| Compound | Symmetry | System | Theory | Remark | Result |
|---|---|---|---|---|---|
| CdPb3Se4 | I4/mmm, tetragonal | at 4 GPa | WC | - | cell volume per atom 25.9 Å³/atom |
| H6VO3F3 | R3m, rhombohedral | at 1.5 GPa | HSE06 | - | calculated bandgap energy 3.47 eV |
| C50H56F4N4S2 | P-1, triclinic | - | rMS-RPBEl | doubtful | harmonic mean of the directional hole effective masses 3.899 mₑ |
| FeCoNi3 | R3m | at 8 GPa | PBEsol | - | magnetization M 1.17 μB/atom |